crystal	symmetry	case	theory	remark	result
substitutional S on Al sites at the Al3Sc(111)/O-terminated α-quartz SiO2(0001) coincidence interface	-	solute occupying the most compressed Al site, one per 0.87 nm², surface cells matched 3:4, rotated by 30°, SiO2 strained 1.7% and 1.7%	r2SCAN meta-GGA	not checked against measurements; an idealized interface, with no sites tried inside the SiO2; the partner has distorted; a lower structure may exist; the solute relaxes over 1 Å off that site	segregation energy relative to a substitutional site in bulk Al3Sc (negative = favorable segregation) -2.82 eV
wurtzite GaN	-	Hg_Ga, M_tot = 2 μ_B at q = +1, M_tot = 1 μ_B at q = 0	DD-r2SCAN	from an extrapolated curve; such barriers missed their lab check, and real ones can be far lower	classical hole trapping barrier from configuration-coordinate potential energy curves, defect charge 0 before capture 0.01 eV
reaction Ru(EtCp)(dmpd)* + H* → Ru(dmpd)* + EtCpH* on Ru(10-15)	-	EtCpH: 1-ethylcyclopentadiene, dmpd: 2,4-dimethylpentadienyl	RPBE//rev-vdW-DF2	this method puts whole depositions too far uphill	reaction energy relative to isolated adsorbed species, without coadsorbate interactions -1.11 eV
CoSi2	Fm-3m	In on Si's site	RPBE	not checked against measurements	defect formation energy relative to the lowest-energy In site at the Co-rich limit where a native defect becomes spontaneous 0.00 eV; defect formation energy relative to the lowest-energy In site at the Si-rich limit where a native defect becomes spontaneous 0.00 eV; formation energy relative to the most stable In site, at the midpoint of the chemical potential range 0.00 eV
amorphous In-Ga-Zn oxide (In:Ga:Zn = 1:1:2)	-	O atom (bonded to 1 In and 3 Zn at 1.94 to 2.22 Å), defect-free, quenched sample 2	LAK on r2SCAN geometries	such values missed their lab check; a learned potential made the glass	¹⁷O quadrupole coupling constant (C_Q) 2.02 MHz
amorphous gallium zinc oxide with an atomic Ga:Zn ratio of 5:1	-	O atom (neighbours Ga at 1.86 Å (which has 4 O), Ga at 1.90 Å (5 O), Ga at 1.90 Å (5 O); 2.41 Å from the defect) at interstitial H (charge -1; as H on metal; nearest metals Ga at 1.5 Å, Ga at 1.8 Å, Ga at 3.0 Å, Ga at 3.1 Å and Ga at 3.2 Å)	LAK ΔSCF on r2SCAN geometries	not checked against measurements; a learned potential made the glass; usually not the lowest form at this charge; without the cell's charged background, about 0.2 eV higher per unit of positive charge	ΔBE(O 1s) relative to the O mean in the defect-free film -0.61 eV
(La, P)-codoped t-Hf0.5Zr0.5O2 (P42/nmc) with dopants on 6.25% and 6.25% of cation sites, respectively	-	fully relaxed Hf14Zr14La2P2O64 supercell, one special quasi-random structure	HSE06 hybrid DFT	the same calculation in r2SCAN+rVV10 missed its lab check; the tetragonal cell is distorted, and is tetragonal only on average; the cell is held, and may deform if free	mean static dielectric constant at fixed strain 49.8; minimum principal value of the static relative permittivity tensor at fixed strain 25.6; intermediate principal component of the static permittivity tensor (clamped) 43.7; maximum principal value of the clamped static dielectric tensor (constant strain) 80.0
amorphous indium gallium zinc oxide with an atomic ratio of In:Ga:Zn = 2:2:1	-	Zn atom (bonded to 4 O at 1.89 to 2.15 Å), no defects, quench #5	r2SCAN with semicore states	such values missed their lab check; a learned potential made the glass; the sign means little, as η is near 1	zinc-67 quadrupolar coupling C_Q 21.1 MHz
gas-phase reaction Ir(iPr-amd)(chd) → Ir(iPr-amd) + chd	-	chd: 1,3-cyclohexadiene, iPr-amd: N,N'-diisopropylacetamidinato	r2SCAN-D4//PBE0-D3(BJ)	not checked against measurements	ΔH_diss(298 K) of the bond 417.2 kJ/mol
gas-phase reaction Ge(iPr-fmd)2 → Ge(iPr-fmd) + iPr-fmd	-	iPr-fmd: N,N'-diisopropylformamidinato	ωB97M(2)//PBE0-D3(BJ)	not checked against measurements	ΔH_diss(298 K) of the bond 311.7 kJ/mol
wurtzite-structure AlN containing 8.33 at.% magnesium and 8.33 at.% hafnium relative to total cations	-	(0001) thin film under +3% biaxial strain, one quasirandom Al40Mg4Hf4N48 supercell	r2SCAN+rVV10	-	mass density 3.942 g/cm^3; effective polar phonon wavenumber perpendicular to c 600 cm^-1; effective frequency of polar phonons polarized along c 508 cm^-1
a Si dangling bond (backed by two Si and one O) near the interface of HfO2/SiO2 on Si(001)	-	0.6 Å into the Si from interface 1, the upper (001) face of Si against SiO2, total charge 0, reaction: Si• + NH3 → Si-NH2 + H	r2SCAN + transition-state theory with a kT/h prefactor	one path at one site in one model; the bonds that change differ from those named; the released atom ends up bonded, not free; may include a change elsewhere in the stack; the products have a lower arrangement; not checked against measurements	log10 of the ZPE-corrected reverse rate constant in s⁻¹ at 125 °C 3.3; log10 of the ZPE-corrected reverse rate constant in s⁻¹ at 400 °C 7.4